DFT results

InGaZnO4 in the amorphous phase, Ga atom (bonded to 4 O; 3.37 Å from the defect) at an O vacancy holding two H (charge 0; as two H on metals; the missing O was bonded to 2 Ga and 1 Zn; nearest metals Ga at 1.7 Å, Ga at 1.9 Å, Zn at 2.0 Å, Zn at 3.8 Å and In at 3.9 Å); LAK on r²SCAN geometries (remark: such values missed their lab check; a learned potential made the glass); quadrupole coupling C_Q of ⁷¹Ga: -8.4 MHz
gas-phase reaction Sn(NEt2)4 → Sn(NEt2)3 + NEt2; PBE0-D3(BJ) (remark: not checked against measurements); bond dissociation enthalpy at 298 K: 217.6 kJ/mol; reaction entropy at 298 K and 1 bar: 235 J/(mol K)
the gas-phase dissociative ionization e⁻ + SnCp(OH) → SnCp + OH⁺ + 2 e⁻; PBE0-D3(BJ)//ωB97X-D3(BJ) (remark: not checked against measurements); thermochemical threshold energy at 0 K: 16.85 eV
Ru, diffusion of the Ge(Ru)-V(Ru) complex, path: the lowest for long-range travel; DFT (PBEsol) (remark: a rival form or path lies close; this method missed its lab check); migration volume (positive if pressure raises the barrier): 2.0 Å³; slope of the migration barrier with tensile biaxial strain in the (001) plane: -83 meV/%; slope of the migration barrier with tensile strain under uniaxial stress along [100] (minimum over orientations): -73 meV/%; slope of the migration barrier with tensile strain under uniaxial stress along [100] (maximum over orientations): 55 meV/%
GaSb (F-43m), slip by 1/2[1-10] on (111), in the shuffle set, under 3% compressive strain along the plane's normal, counting the work against that constant stress; DFT (r2SCAN); slip vector length: 4.336 Å
wurtzite AlN alloyed with Ca and Ti at 8.33% and 8.33% of the cation sites, respectively, (0001) film at +3% biaxial strain, one quasi-random Al40Ca4Ti4N48 cell; DFT (r2SCAN) (remark: the same calculation in r2SCAN+rVV10 missed its lab check); electromechanical coupling kt²: 19.2 %
an adlayer of CN on Ir(211), 1.09 nm² cell; r²SCAN+rVV10//rev-vdW-DF2 (remark: the surface itself rearranges; may be far too high, as forms that rebuild the surface were set aside); mean formation energy per adsorbate (16.4 per nm², against CH4(g), NH3(g) and H2(g)): 3.65 eV
Ru adatom at a close-packed W(110) step; transition-state theory on r²SCAN+rVV10 (remark: this method missed its lab check on barriers; the slab's magnetism may be an artefact); rate per path of hopping on the terrace (25 °C): 0.00015 s⁻¹; rate per path of hopping on the terrace (100 °C): 0.25 s⁻¹; rate per path of hopping on the terrace (250 °C): 1300 s⁻¹; rate per path of hopping on the terrace (400 °C): 140000 s⁻¹
Cu_n cluster (n = 4) on Si0.5Ge0.5(100)-(2×1) precovered with one H per dimerized surface atom, lowest form found, unreacted with the surface; rev-vdW-DF2 (remark: the same calculation in r2SCAN+rVV10 missed its lab check; rests on an intact structure that is metastable against reacting with the surface; the flat form isn't level); energy per atom relative to the bulk metal: 1.25 eV; binding energy per atom against free atoms (positive if bound): 2.35 eV; energy to split into adsorbed clusters of 2 and 2 atoms: 0.66 eV
positively charged hydrogen interstitial bound to N at the 180° domain wall on the (21-30) plane of wurtzite GaN, an IDB* with a kink every 2½ cells, whose step moves those kinks, charge +1, one defect per 87 Å² of wall; HSE06 on r²SCAN+rVV10 geometries (remark: not checked against measurements; uncorrected for its images' field, which can attract the wall); barrier for the wall to step through the defect (easier direction): 0.799 eV; barrier for the wall to step through the defect (harder direction): 0.803 eV; highest overall climb for the wall to pass the defect (easier direction): 1.721 eV; highest overall climb for the wall to pass the defect (harder direction): 1.790 eV
ScAl3 (Pm-3m, No. 221), O(i); RPBE + defect scattering theory (remark: not checked against measurements); residual resistivity in the dilute limit: 15.0 μΩ cm per at.%
polar orthorhombic (Pca21) HfO2 with Sc on 6.25% of the cation sites, compensating vacancies on 1.56% of the O sites and uncompensated vacancies on 1.56% of the O sites, stress-free, one quasi-random Hf30Sc2O62 cell, uniform polarization reversal with the polar and spacer layers swapping roles; HSE06 on r²SCAN+rVV10 geometries (remark: not checked against measurements; may be too low, as this method's own top may lie elsewhere; another path to the same state is lower); switching barrier: 66.5 meV per formula unit
Al-doped 3C-SiC (F-43m) with 3.7% of the C sites substituted (1.8×10²¹ cm⁻³), periodic array of neutral dopants, at the undoped r2SCAN lattice, no spin-orbit coupling; DFT (r2SCAN) (remark: not checked against measurements); shift of the conduction band edge on doping (aligned at the host's cores): 0.054 eV; spectral weight kept by the conduction band edge: 93 %; share of the conduction band edge on Al: 4.4 %; spin splitting of the conduction band edge (minority minus majority): 0.030 eV
a Ge vacancy near the interface of pseudomorphic Si0.5Ge0.5 on Si(001), 4.9 Å into the Si0.5Ge0.5 from interface 1, at a site bonded to 2 Ge + 2 Si; hybrid DFT (HSE06) (remark: one site in one model); net spin moment (charge state -2): 0.00 μB; shortest distance across the vacancy, Si-Ge (charge state -2): 2.63 Å
Al(CH3) on the Al/Co-terminated (110) surface of CoAl; r²SCAN+rVV10//rev-vdW-DF2 (remark: the same calculation in rev-vdW-DF2 missed its lab check; the slab's lower magnetic state isn't used); formation energy (against Al(s), CH4(g) and H2(g)): -1.01 eV
gas-phase reaction SiH3(NsBu2) + HF → SiH2F(NsBu2) + H2; PBE0-D3(BJ); magnitude of the transition state's imaginary frequency: 961 cm-1; F-H distance in the transition state (breaking bond): 1.246 Å; Si-H distance in the transition state (breaking bond): 1.732 Å; H-H distance in the transition state (forming bond): 0.934 Å; Si-F distance in the transition state (forming bond): 1.996 Å
AlClI2 adsorbed on Al-terminated theta-CuAl2(001); r²SCAN+rVV10//rev-vdW-DF2 (remark: the same calculation in rev-vdW-DF2 missed its lab check on binding energies); harmonic free energy of adsorption at 10 Pa (200 °C): -0.73 eV; harmonic free energy of adsorption at 10 Pa (300 °C): -0.47 eV; harmonic free energy of adsorption at 10 Pa (400 °C): -0.21 eV
Mo (110) (Im-3m, No. 229), 15.6 Å slab, relaxed in the 1×1 cell, cut between atomic planes 2.23 Å apart, for the Mo atom 2.13 Å below the outermost atom; DFT (r2SCAN); outward displacement from the bulk site: 0.02 Å; lateral displacement from the bulk site: 0.00 Å; Bader charge: 0.05 e; shortest Mo-Mo distance: 2.646 Å
one Cr atom on a perfect InSe monolayer without a substrate, at the transition state for passing through; r²SCAN+rVV10 (remark: the top is a crossing of two electronic states); distance from the sheet's mid-plane: 1.06 Å; Bader charge of Cr: 0.68 e; Hirshfeld moment of Cr: 3.97 μB; net spin moment: 4 μB; shortest Cr-Se distance: 2.70 Å; shortest Cr-In distance: 2.72 Å
solid Ru(C5Me5)(C5H7N2) (C5H7N2 has SMILES Cc1cc(C)[n-]n1), molecular crystal, space group P212121, 4 formula units per primitive cell; r²SCAN-D4//rev-vdW-DF2 (remark: the same calculation in rev-vdW-DF2 missed its lab check on differences between like compounds; melting and decomposition are ignored; this method overstates metal-organics' vapor pressures, on average over tenfold; a very soft mode may overstate the entropy and pressure); log10 of the vapor pressure in Pa (25 °C): -1.0; log10 of the vapor pressure in Pa (75 °C): 1.6; log10 of the vapor pressure in Pa (125 °C): 3.5; log10 of the vapor pressure in Pa (175 °C): 5.0; sublimation temperature at a vapor pressure of 1 Torr: 361 K
Mo(HF)(NH)* → Mo(NH)* + HF* on the Mo/N-terminated β-Mo2N(001) surface; r²SCAN+rVV10//rev-vdW-DF2 (remark: this method puts whole depositions too far uphill; the program warned about an electronic state); reaction energy (each species adsorbed separately): 0.28 eV
amorphous SiO2 on rutile SnO2(101), model's 4 Sn atoms bonded to five O in the rutile SnO2 in a stack; PBEsol on HSE06 geometries (remark: atoms' shifts narrowly missed their lab check; one small model of the interface); mean initial-state Sn 3d binding-energy shift (relative to the mean line inside the rutile SnO2): 0.52 eV; lowest initial-state Sn 3d binding-energy shift (relative to the mean line inside the rutile SnO2): 0.00 eV; highest initial-state Sn 3d binding-energy shift (relative to the mean line inside the rutile SnO2): 0.77 eV
amorphous In-Ga-Zn oxide (In:Ga:Zn = 1:1:4), In atom (bonded to 5 O at 1.99 to 2.41 Å), defect-free, quenched sample 3; DFT (r2SCAN) (remark: such values missed their lab check, which had only other elements; a learned potential made the glass; the sign means little, as η is near 1); quadrupole coupling C_Q of ¹¹⁵In: 329 MHz; field-gradient asymmetry η: 0.93
gaseous SiCl3(StBu)⁻, doublet, in loosely held pieces, anion of: (tert-butanethiolato)trichlorosilane; ωB97X-D3(BJ); Hirshfeld charge on the Si atom: 0.22 e; least positive Hirshfeld charge on one Cl atom: -0.22 e; most positive Hirshfeld charge on one Cl atom: -0.18 e; Hirshfeld spin population on the Si atom: 0.01; lowest Hirshfeld spin population on one Cl atom: 0.00; highest Hirshfeld spin population on one Cl atom: 0.01
OH-covered Cu2O(100) (5.6 bridging OH per nm²), a model for native Cu oxide, H2O adsorbed on a full inhibitor layer of aniline (bound by aniline + OH* → C6H6N* + H2O; 4.2 per nm²), 1.43 nm² cell, gas at 10 Pa; transition-state theory on HSE06-D3(BJ)//r²SCAN+rVV10 (remark: r2SCAN+rVV10 missed its lab check on layers' densities and losses); log10 of the equilibrium fractional coverage by the intact molecule, ignoring reactions (250 °C): -9.0
Ne–Hg pair (neutral atoms, isolated), lowest electronic state found, relative to the separate atoms; scalar-relativistic MP2 (remark: not checked against measurements); interaction energy (1.2 Å apart): 44.35 eV; interaction energy (1.3 Å apart): 29.00 eV; interaction energy (1.4 Å apart): 19.13 eV; interaction energy (1.5 Å apart): 12.76 eV; interaction energy (1.6 Å apart): 8.608 eV; interaction energy (1.8 Å apart): 4.053 eV
α-quartz SiO2 (P3_221, No. 154), Au(Si), net spin 1 μB at charge 0 and 0 μB at charge -1; HISS (remark: this method missed its lab check); transition level above valence band (0/-1): 2.61 eV; transition level below conduction band (0/-1): 6.36 eV
Si, B(Si)–C(i), charge 0, spin 1/2, about C2v symmetry, nucleus: C with 1 B at 1.47 Å and 2 Si at 1.87 Å, part of the defect and with the most spin; r²SCAN on HSE06 geometries (remark: in a test radical the isotropic part was over 25% off the all-electron value); isotropic ¹³C hyperfine coupling a: 105 MHz; axial ¹³C hyperfine coupling b (A∥ = a + 2b): 51.0 MHz
Ca–La pair (neutral atoms, isolated), lowest electronic state found, relative to the separate atoms; scalar-relativistic PBE0 (remark: not checked against measurements); interaction energy (1.2 Å apart): 81.03 eV; interaction energy (1.3 Å apart): 56.01 eV; interaction energy (1.4 Å apart): 39.42 eV; interaction energy (1.5 Å apart): 27.80 eV; interaction energy (1.6 Å apart): 19.46 eV; interaction energy (1.8 Å apart): 9.311 eV
SiGe:P (F-43m, N_P = 3.7×10²⁰ cm⁻³, 1.56% of Ge sites), ordered alloy, periodic array of neutral dopants, at the undoped r2SCAN lattice, no spin-orbit coupling; TASK on r²SCAN geometries (remark: the same calculation in HSE06 missed its lab check); theoretical change in the band gap (undoped host with as many electrons in jellium): -0.013 eV; optical effective mass (undoped host with as many electrons in jellium): 0.322 m_e; unscreened plasma energy (undoped host with as many electrons in jellium): 1.25 eV
F at the Σ5 (210)[001] symmetric tilt grain boundary of Rh (fcc), interstitial, 6.19 solute atoms per nm²; DFT (r2SCAN) (remark: the solute changed the boundary's structure); shortest F-Rh distance: 2.13 Å; Bader charge of the F solute: -0.70 e; expansion normal to the boundary, relative to the clean one: 0.42 Å
gaseous TiOF2, name: difluorooxotitanium; ωB97M-V//ωB97X-D3(BJ); change in the cation's energy on relaxing from the neutral's geometry: -0.90 eV; change in the anion's energy on relaxing from the neutral's geometry: -0.29 eV